DFT results

With r2SCAN+D4, we obtain for lithium diselenide (#194) a shear modulus G of 17 GPa and an elastic modulus of 44 GPa.
Calculations on PbPt₆O₈ (#200) with DFT-r2SCAN yield a shear modulus G of 57 GPa and an elastic modulus of 157 GPa.
Calculations on ordered Mg₃As₁.₅P₀.₅ (#137) with r2SCAN+rVV10 yield a shear modulus G of 26 GPa and an elastic modulus of 67 GPa.
Calculations on Li6Zn5Mo11N22 (P3m1) with r2SCAN+rVV10 yield a shear modulus G of 95 GPa and an elastic modulus of 247 GPa.
With r2SCAN+rVV10, we obtain for Au2Hg (Immm) a shear modulus G of 11 GPa and an elastic modulus of 31 GPa.
Calculations on Mo₂O₆·H₂O (#8) with DFT-r2SCAN yield a shear modulus G of 28 GPa and an elastic modulus of 70 GPa.
Calculations on YNbO4 (P2/c) with r2SCAN+rVV10 yield a shear modulus G of 71 GPa and an elastic modulus of 188 GPa.
Calculations on magnesia (#194) with DFT-r2SCAN yield a shear modulus G of 125 GPa and an elastic modulus of 300 GPa. As measured, MgO (Fm-3m) has a shear modulus of 131 GPa and a Young's modulus of 332 GPa (298 K, Irtran 5).
With DFT-r2SCAN, we obtain for TiReTcTe (P4/nmm) a shear modulus G of 88 GPa and an elastic modulus of 233 GPa.
With DFT-r2SCAN, we obtain for γ-samarium metaborate a shear modulus G of 112 GPa and an elastic modulus of 270 GPa.
With DFT-r2SCAN, we obtain for B₂AsP (#115) a shear modulus G of 154 GPa and an elastic modulus of 347 GPa.
With DFT-r2SCAN, we obtain for HfTa₃O₆ (#148) a shear modulus G of 73 GPa and an elastic modulus of 189 GPa.
With DFT-r2SCAN, we obtain for MgBeGeSiN₄ (#7) a shear modulus G of 125 GPa and an elastic modulus of 308 GPa.
With DFT-r2SCAN, we obtain for ScTi₇O₁₂ (#29) a shear modulus G of 73 GPa and an elastic modulus of 193 GPa.
Calculations on Sc₂NbCo₂ (#71) with DFT-r2SCAN yield a shear modulus G of 41 GPa and an elastic modulus of 109 GPa.
Calculations on W6ReIr (Pm-3) with DFT-r2SCAN yield a shear modulus G of 148 GPa and an elastic modulus of 386 GPa.